With ωB97M-V//r2SCAN+rVV10, we obtain for the reaction O-H* + Mo(PhEt)2 → O-Mo(PhEt)(PhEt·H)* (Mo(PhEt)2 = bis(ethylbenzene)molybdenum) on a-HfO2 (6.7 OH/nm²) (1.19 nm² cell) (remark: not checked against measurements; one patch of a glass that a learned potential made) a reaction energy from the separated reactants to the adsorbed products of -1.01 eV.